Calculated properties

According to HSE06, a Ru interstitial in monoclinic HfO2 (charge +1, spin 1/2, about Ci symmetry, nucleus: Hf with 7 O at 2.04 to 2.24 Å, 7.03 Å from the atom with the most spin, mean of 2 alike) (remark: hardly checked against measurements for such a metal; the isotropic part lacks core polarization) has a smallest-magnitude principal value of the ¹⁷⁷Hf hyperfine tensor of 1.26 MHz, a principal component of A(¹⁷⁷Hf) with the second-largest magnitude of 1.29 MHz and a ¹⁷⁷Hf HFC principal value A_ii (greatest in magnitude) of 1.44 MHz.